Calculations on the aqueous cleavage of the Si-O bond of Si(OH)3-OSn(OH)3 (a cluster model of a silicate of Sn) by F⁻ (3 further explicit waters, etchant at 1 mol/L, associative path) with ωB97M-V/SMD//B3LYP-D4 (remark: this method missed its lab check; includes the metal's uptake of water; the metal may hold too few waters; forms with a further bridge, which can be much lower, were left out) yield an electronic energy of the reactant complex relative to the isolated reactants of -141.2 kJ mol⁻¹, an electronic energy of the Si–F bond-forming first transition state with respect to the separated reactants of -102.6 kJ mol⁻¹, an electronic energy of adduct IM1 with respect to the separated reactants of -107.0 kJ mol⁻¹, a relative electronic energy of TS2 (2 H transfers, separated reactants as zero) of -76.0 kJ mol⁻¹, an electronic energy of the adduct intermediate IM2 with respect to the separated reactants of -127.3 kJ mol⁻¹ and a ΔE_el of the Si–O bond-breaking transition state TS3 vs. separated reactants of -113.1 kJ mol⁻¹.
Calculations on the aqueous-phase reaction between NH3 and SiH(SiH3)3 forming Si(NH2)(SiH3)3 and H2 (1 molar in pure water, molecules treated as undissociated, explicit solvent omitted) with DLPNO-CCSD(T)/CBS//B3LYP-D4 plus ωB97M-V/SMD solvation (remark: checked against only a few measurements) yield a Δ_rG(25 °C) of 2.4 kJ mol⁻¹.
Calculations on a Ta_Si center in alpha-Si3N4 (at the 6c position, 4 × N at ⟨d⟩ = 1.74 Å) with DD-RSH-CAM (remark: this method missed its lab check on levels) yield a zero-phonon line for hole capture in charge state 0 of 4.02 eV, a structural relaxation energy after a defect of charge 0 captures a hole of 0.70 eV, a mean phonon energy ħω for hole capture at q = 0 of 114 meV, a lower bound on the HR factor for hole capture at charge 0 of 6.1, a classical NMP hole-capture barrier (initial charge state 0) of 3.96 eV and an emission maximum assuming radiative hole capture by a center of charge 0 of 3.32 eV.
Calculations on an O atom (bonded to 2 In and 2 Zn; 3.97 Å from the defect) at interstitial H (charge +1; as a hydroxyl; nearest metals Ga at 2.4 Å, In at 2.7 Å, Ga at 2.8 Å, In at 2.8 Å and In at 2.8 Å) in amorphous In-Ga-Zn oxide (In:Ga:Zn = 4:2:3) with HSE06 on r2SCAN geometries (remark: such values missed their lab check; a learned potential made the glass) yield a ¹⁷O quadrupolar coupling constant C_Q of 2.52 MHz.
Calculations on a Mg_In center in ZnInGaO4 (space group R3m, rhombohedral) (under the most favourable growth conditions for the dopant, Δμ_Mg = -4.85 eV and Δμ_In = -2.98 eV relative to the elemental phases) with r2SCAN with HSE06 band edges + a polaron self-interaction correction (remark: not checked against measurements) yield a formation energy in the 0 charge state with the Fermi level at the valence band maximum of 2.16 eV.
With HISS + transition-state theory with r2SCAN prefactors, we obtain for an O vacancy in amorphous In-Ga-Zn oxide (In:Ga:Zn = 1:4:1) (174-atom sample no. 7) (remark: a learned potential made the glass; not checked against measurements) an E_a from an Arrhenius fit of the defect diffusivity over 100–400 °C, charge state +2 of 1.70 eV and a log D_0 (base 10, D_0 in cm²/s) from the Arrhenius relation D = D_0 exp(-E_a/kT), q = +2, 100 to 400 °C of -2.6.
Calculations on the fifth transition state in the aqueous cleavage of the Si-N bond of SiF3-N(SiH3)2 (a cluster model of silicon nitride) by water (helped by F⁻) (3 further explicit waters, etchant at 1 mol/L, associative path; at this point: H transfer) with B3LYP-D4/C-PCM yield a Si–N(leaving group) distance of 1.824 Å and a modulus of the imaginary frequency ω_i of 566 cm^-1.
With PBEsol ΔSCF on r2SCAN+rVV10 geometries, we obtain for an O atom (in C9H24HfN3O3; bonded to O and C, and to Hf of the surface) of the adsorbed product of the step O-Hf(NEtMe)3* + O3 → O-Hf(NEtMe)2(NMeCHMe-OOOH)* (earlier: Hf(NEtMe)4 binds at O-H and loses NEtMe as HNEtMe) on hydroxylated monoclinic HfO2(-111), with 2.3 terminal OH and 2.3 bridging OH per nm² (coverage 0.76 per nm²) (remark: not checked against measurements; the product may have lower forms; less sure, as electrons probably drifted into a level that the hole pulls down) an O 1s binding energy shift relative to O bonded to O in gas-phase O3 of -3.49 eV.
With DD-PBE0 on r2SCAN+rVV10 geometries, we obtain for the rock-salt phase of MgO ((111) film at 0% biaxial strain, space group Fm-3m) (remark: not checked against measurements) a calculated electronic band gap of 8.11 eV.
Calculations on vacancy-mediated Ag diffusion in Ta (space group Im-3m, cubic) (replacing tantalum, with a tantalum-site vacancy as its partner) with r2SCAN meta-GGA (remark: this method missed its lab check on differences between solutes) yield an E_a for diffusion, equilibrium c_v of 4.04 eV and an activation energy of diffusion at a fixed vacancy concentration of 0.87 eV.
With r2SCAN+rVV10//rev-vdW-DF2, we obtain for the surface reaction CH3N(CH2)NH2* + O* ⟶ CH3N(CH)NH2* + OH* on the W(110) slab (remark: the same calculation in rev-vdW-DF2 missed its lab check) an E_act vs. separately adsorbed reactants of 1.40 eV.
Calculations on HCl/Cl/Si0.5Ge0.5(100)-(2×1) with 1 ML Cl, i.e. one Cl per surface dimer atom (associative (non-dissociative) adsorption at 0.82 nm⁻²) with RPBE-D3//r2SCAN+rVV10 (remark: not checked against measurements; one random arrangement of the alloy) yield an E_ads (negative for stable adsorption) of -0.15 eV.
Calculations on H at the Rh/TiN coincidence phase boundary with (111) planes facing each other and N-terminated TiN (Γ = 1/1.00 atoms/nm², 16:13 interface supercell, twisted by 13.9°, TiN lattice strained -0.4% and -0.4%) with RPBE (remark: not checked against measurements; an idealized interface, with no sites tried inside the TiN) yield a lowest segregation energy, referenced to an interstitial site in bulk Rh (negative values favour segregation) of -0.02 eV.
With PBEsol on rescaled r2SCAN geometries, we obtain for an additional H atom in a-WN (avg. over cells, w/o ZPE) (remark: not checked against measurements; a learned potential made the glass) a solution energy per atom at the energetically most favourable site, relative to H2(g) of -0.44 eV.
With PBEsol on rescaled r2SCAN geometries, we obtain for a free-standing 0.62 nm thick (111) film of NiSi2 (space group Fm-3m, cubic) (conduction along [1-21] at 300 K, slab of 6 atomic layers cleaved to leave Si 0.78 Å above the underlying Ni plane on each face, ordered array of 8 O adatoms per nm² on the upper face) (remark: not checked against measurements) a width-normalized ballistic conductance of 3.25 G₀/nm, a ballistic conductance per unit cross-sectional area of 0.404 ×10¹⁵ S/m², a ballistic conductance per unit area normalised by its bulk value of 0.664 and a fraction of bulk conductivity at the same constant scattering time of 0.480.
Calculations on the reaction SiMe3(NHSiMe3) → SiMe3* + NHSiMe3* (SiMe3(NHSiMe3) = hexamethyldisilazane) on bare Ru(0001) surface (simulation cell cross-section 1.01 nm²) with RPBE//r2SCAN+rVV10 (remark: not checked against measurements) yield a ΔE, separated reactants → adsorbed products of 0.71 eV.
With RPBE on r2SCAN+rVV10 geometries, we obtain for single Cu atom on freestanding monolayer h-BN with a tetravacancy (one N and its three nearest neighbours missing) (remark: the same calculation in r2SCAN+rVV10 missed its lab check) an E_bind at the most favourable binding site, free-atom reference, positive when bound of 3.58 eV and a most favorable site energy, adatom on the perfect sheet as reference of -3.70 eV.
With r2SCAN on r2SCAN+rVV10 geometries, we obtain for one triplet O2 molecule in porous organosilicate glass (SiCOH) with a CH3:Si ratio of 2:3 (Si27C18O45H54 model) (most favorable site in one cell, center to nearest glass atom 2.64 Å before insertion, shortest contact after insertion 2.70 Å for O–H) (remark: not checked against measurements; the glass is a bond-switching model; the search can miss sites where the gas takes an electron or reacts) a dissolution energy (referenced to the free gas, negative if favorable) of -0.07 eV.
Calculations on the reaction Ir(EtCp)(cod)* → Ir(cyclo[C(CHCH3)CHCHCHCH])(cod)* + H* on Ir(111) precovered with 5.6 NH per nm² (1.61 nm² cell, cod: 1,5-cyclooctadiene) with r2SCAN+rVV10//rev-vdW-DF2 (remark: the same calculation in rev-vdW-DF2 missed its lab check on clean surfaces' barriers; the layer has a lower arrangement that the search missed; the layer rearranges into a lower form than its reference; the search may have missed a lower arrangement of the layer; it binds differently on the clean surface) yield a change in transition-state energy from the clean surface, with both energies relative to the gas of 1.23 eV.
With r2SCAN-D4//ωB97X-D3(BJ), we obtain for the vapor-phase conversion of IrF6 to Ir(N(CH3)2)F5 by protonolysis with HN(CH3)2 (byproduct HF) (remark: the same calculation in ωB97M-V missed its lab check on activation energies; spin-contaminated; strong spin-orbit coupling is left out) an enthalpy barrier at 298 K with respect to the free reactants on the doublet potential energy surface of 42.9 kJ mol⁻¹.
Calculations on *CH3CHO → *CH3CO + *H on the Co/Si-terminated CoSi2(110) facet with r2SCAN+rVV10//rev-vdW-DF2 (remark: the same calculation in rev-vdW-DF2 missed its lab check) yield an E_a from the adsorbed reactant of 0.73 eV and an apparent activation energy relative to the gas-phase reactant of -1.22 eV.
Calculations on the bond scission of adsorbed SiHCH3 that gives CH3* and SiH* on Si-terminated MoSi2(112) with the tetragonal crystal structure with harmonic transition-state theory on optB88-vdW//rev-vdW-DF2 (remark: the same calculation in rev-vdW-DF2 missed its lab check on barriers; the surface itself rearranges) yield a log10 of the backward rate constant in site⁻¹ s⁻¹ at 300 °C and unit coverages of 1.0.
Calculations on the (H_i–O_i) defect complex in Si (spin-polarized, total moment 0 μB at charge state +1 and 1 μB at charge state 0) with HSE06 hybrid DFT (remark: one charge is never the lowest (negative U); such barriers missed their lab check, and real ones can be far lower) yield a ΔE_b for e⁻ capture (Marcus), initial charge state +1 of 0.04 eV.
With r2SCAN molecular dynamics, we obtain for a recoiling Si atom in SiO2 (α-quartz phase, one run, 39.1 eV primary knock-on atom with 4 bonds to O, 180 atoms, T = 0 K, initial velocity along [0.5 0.5 -1 -0.51] at 36° to one of its bond vectors, aimed 0.7 Å off the O atom 3.4 Å ahead) a recoil atom displacement after 37.69 fs of 2.80 Å, a recoil atom displacement after 54.48 fs of 3.31 Å, a recoil atom displacement after 82.16 fs of 3.41 Å, a recoil atom displacement after 123.55 fs of 2.29 Å, a recoil atom displacement after 183.43 fs of 0.85 Å and a recoil atom displacement after 275.5 fs of 0.87 Å.
With CCSD(T)//ωB97X-D3(BJ), we obtain for the gas-phase oxidative-addition pathway from MoCl4 + N2H4 to Mo(NH2)2Cl4 (remark: the same calculation in ωB97M-V missed its lab check on transition metals' reaction enthalpies; the path may end in a higher isomer of the product) a 298 K reaction enthalpy of -110.9 kJ mol⁻¹.
With r2SCAN+rVV10, we obtain for the 8-formula-unit SrTiO3 perovskite supercell with 3 La substituted for Sr and 3 Al for Ti (one quasirandom arrangement, vanishing stress tensor, sp. gr. P1) (remark: not checked against measurements) a mean Al–X distance (X = bonded atom) of 1.919 Å, a minimum first-shell bond length R_min of Al of 1.900 Å, an Al effective coordination number of 6, a largest deviation of Al from its ideal lattice site of 0.02 Å and a largest deviation of O from its ideal lattice site of 0.35 Å.
With B2GP-PLYP-D3(BJ)//ωB97X-D3(BJ), we obtain for gaseous WCp(CO)(NO)⁺ (doublet, cation of: carbonyl(cyclopentadienyl)(nitrosyl)tungsten) (remark: spin-contaminated) an electronic energy of the quartet relative to the doublet of 0.28 eV.
With r2SCAN+rVV10, we obtain for polar orthorhombic (Pca21) ZrO2 ((011) film at +2% biaxial strain, single domain, axis 1 the long one and 3 along the polarization as counted from fluorite) (remark: not checked against measurements) an effective piezoelectric coefficient d33,f of a clamped film along the film normal of -3.32 pm/V.
With RPBE//rev-vdW-DF2, we obtain for the surface reaction CCHCHCCHCHCH2CO_ads → CCHCHCCHCHCHCO_ads + H_ads on single-crystal Rh(211) an E_a from the adsorbed reactant of 0.68 eV.
Calculations on self-trapped holes (peroxide, charge state +2) in amorphous In-Ga-O (In:Ga = 1:2) (within a few angstroms of a valence-band-edge oxygen atom, originally with gallium neighbors at 1.84, 1.87 and 1.89 Å, Fermi energy at the conduction band edge, with respect to the perfect film) with r2SCAN meta-GGA (remark: a learned potential made the glass; not checked against measurements, and a related check on crystals missed; one site in one model) yield an E_f (q = +2) of 3.63 eV.
With HSE06 hybrid DFT, we obtain for polar orthorhombic (space group No. 29) HfO2 co-substituted with Y (12.5% of cation sites) and Si (6.25% of cation sites) plus compensating O-site vacancies (3.12% of O sites) (no applied stress, random alloy modelled by one Hf26Y4Si2O62 SQS, single-domain, axis convention: 1 the longest axis, 3 parallel to P on the fluorite-referenced branch) (remark: not checked against measurements; the polar phase is strongly distorted; functionals disagree widely) an e33 piezoelectric coefficient of -1.41 C m⁻².
Calculations on dichlorobis(cyclopentadienyl)hafnium adsorbed on a full inhibitor layer of acetic acid (bound by AcOH → C2H3O2* + ½ H2; 6.7 per nm²) on bare Cu(111) surface (1.48 nm² periodic slab, gas held at 10 Pa) with transition-state theory on rev-vdW-DF2//r2SCAN+rVV10 (remark: not checked against measurements; with estimated vibrations) yield a log10 of the equilibrium fractional coverage by the intact molecule at 250 °C, ignoring reactions of -11.1.